DFT results

1. m-HfO2, gold substitutional on hafnium (Au_Hf), charge 0, spin 1/2, about C1 symmetry, nucleus: Hf with 7 O at 2.04 to 2.25 Å, 3.49 Å from the atom with the most spin: r2SCAN on HSE06 geometries (remark: this charge is never the stable one; the isotropic part lacks core polarization) isotropic hyperfine coupling constant of ¹⁷⁷Hf -6.47 MHz, axial part (A∥ − A_iso)/2 of the ¹⁷⁷Hf hyperfine tensor 0.36 MHz